Compound, Space group, System, Theory, out-of-plane strain ε⊥ for the (001) orientation [%]
SrBaRhO4, I4mm, -1.2% biaxial strain in the (001) plane, GGA-PBEsol, 0.730
Si2GeSn, P-4m2, +1.2% biaxial strain in the (001) plane, DFT-LDA, -1.000